DFT results

Hg3AsSe4I [#186], atomically thin sheet, 2 layers by PBE+D3(BJ) => nearest-neighbor distance averaged over all atoms 2.579 Å, vertical height h between the lowest and highest atoms 8.531 Å, average interlayer spacing 5.028 Å
InAlSb2 [#156], (11-20) slab, 8.9 Å film by PBEsol => nearest-neighbor distance averaged over all atoms 2.697 Å, vertical distance between the film's topmost and bottommost nuclei 7.527 Å, minimum interatomic distance 2.641 Å
rhombohedral Bi [R-3m], (0001) surface, 3.9 Å film by PBEsol => nearest-neighbor distance averaged over all atoms 3.074 Å, vertical distance between the film's topmost and bottommost nuclei 1.619 Å, minimum interatomic distance 3.074 Å
Hf2CN [#59], (010) slab, 9.2 Å film by PBE => nearest-neighbor distance averaged over all atoms 2.210 Å, vertical distance between the film's topmost and bottommost nuclei 6.955 Å, minimum interatomic distance 2.110 Å
HfRu, slab cut parallel to the (110) plane, about 11 Å thick, with Li for the outermost Hf by PBEsol => nearest-neighbor distance averaged over all atoms 2.644 Å
B20 CoGe, (001) slab, 9.3 Å film by r²SCAN => nearest-neighbor distance averaged over all atoms 2.344 Å, vertical distance between the film's topmost and bottommost nuclei 7.952 Å, minimum interatomic distance 2.322 Å
ZrTiSi4 [#12], (001) slab, 21.7 Å film by r²SCAN => nearest-neighbor distance averaged over all atoms 2.504 Å, vertical distance between the film's topmost and bottommost nuclei 19.95 Å, minimum interatomic distance 2.330 Å
In2SeS [#156], atomically thin sheet, 4 layers by PBE+D3(BJ) => nearest-neighbor distance averaged over all atoms 2.593 Å, vertical height h between the lowest and highest atoms 29.65 Å, average interlayer spacing 8.095 Å
rutile-type VF2, (001) slab, 6.6 Å film by PBE => nearest-neighbor distance averaged over all atoms 2.025 Å, vertical distance between the film's topmost and bottommost nuclei 4.833 Å, minimum interatomic distance 2.014 Å
CdZn2SSe2 [Cm], (010) surface, 8.1 Å film by PBE => nearest-neighbor distance averaged over all atoms 2.396 Å, vertical distance between the film's topmost and bottommost nuclei 6.704 Å, minimum interatomic distance 2.284 Å
monoclinic GaAlO3 [#12], (100) slab, 5.8 Å film by PBEsol => nearest-neighbor distance averaged over all atoms 1.840 Å, vertical distance between the film's topmost and bottommost nuclei 4.038 Å, minimum interatomic distance 1.822 Å
ZrTiO4 [#51], (100) slab, 5.8 Å film by r²SCAN => nearest-neighbor distance averaged over all atoms 1.918 Å, vertical distance between the film's topmost and bottommost nuclei 4.971 Å, minimum interatomic distance 1.790 Å